Calculated properties

Crystal	Symmetry	System	Theory	Remark	net spin moment [μB/atom]
MnZrBa2O6	Fm-3m, No. 225	-	mBJ	not the ground state	0.30
AlMn2Ti	Fm-3m, No. 225	-	GGA-PBEsol	-	0.74
PtVSe4	C2/m, No. 12	two-dimensional crystal, 1 layer thick	HSE06+D3(BJ)	-	0.17
RhTa4	-	(110)-oriented slab, film thickness ~10 Å, {310}-oriented with respect to the parent cubic axes, V in place of the outermost Ta	r²SCAN	-	0.58
Co5IrSc6 (010)	Cmmm, No. 65	thickness t = 6.6 Å	HSE	doubtful	0.36
GdKTe4	P4/nbm, No. 125	-	HSE	-	1.17
FeCo2Ni2	R-3m	(10-11) surface, 8.5 Å film	GGA-PBEsol	-	1.48
Rh2CrTe4 (001)	C2/m, No. 12	thickness t = 5.9 Å	HSE	-	0.37
Al5Ni2CoRu2	P4/mmm, No. 123	-	GGA-PBEsol	-	0.04
Fe8Pt	I4/mmm	(100) surface, 17.1 Å film	HISS	-	2.67
Sn4Co (100)	P4/nbm, No. 125	thickness t = 6.2 Å	r²SCAN	-	0.18
Ag6Au2Mn (001)	C2/m, No. 12	thickness t = 18.1 Å	EV93	-	0.48
CoCuLaP2 (100)	I-4m2, No. 119	thickness t = 5.9 Å	HSE	-	0.21
NbMnAs	P-62m	(10-10) surface, 11.1 Å film	GGA-PBEsol	not the ground state; doubtful	0.39
BiNiO4 (110)	I41md, No. 109	thickness t = 7.1 Å	HSE	-	0.17
K2VCl3F	Immm	(010) surface, 12.2 Å film	r2SCAN+rVV10	not the ground state	0.43
Fe3VSc4O12	P-1, No. 2	-	GAM	-	0.75
URhIn	P-62m	(10-10) surface, 12.3 Å film	GGA-PBEsol	-	0.72
Zn2Au4Ce (100)	I4/mmm, No. 139	thickness t = 3.5 Å	rVV10	-	0.17
Ga12Mn (001)	Im-3, No. 204	thickness t = 7.5 Å	r²SCAN	-	0.27
NiRb3O2	-	(100)-oriented slab, film thickness ~9 Å	MS-B86bl	-	0.17
Co6Ta2B	Fm-3m, No. 225	-	SOGGA	-	0.09
Au6Pd3Mn2	C2/m, No. 12	-	DFT-LDA	-	0.76
ErSeO3Cl	Pnma, No. 62	-	r²SCAN	-	0.50
Ir4Co8NiPt	C2	-	r²SCAN	-	1.45
Zn2Cr3O8	C2/m	(100) surface, 4.7 Å film	HSE	-	0.46
Ni2CoFe (10-10)	P-3m1, No. 164	thickness t = 8.5 Å	HSE	-	1.68
Rh4Co4Ru	Cm, No. 8	-	r²SCAN	-	1.09
ZnNi2Co (110)	P4/mmm, No. 123	thickness t = 3.6 Å	r²SCAN	-	0.72
Al6NiCuTi4	P-3m1, No. 164	-	HISS	-	0.43
K2MnCl4Br2	I4/mmm	(101) surface, 22.6 Å film	HISS	-	0.33
CrSb3S8	R-3m	sheet, 2 layers	r²SCAN	-	0.14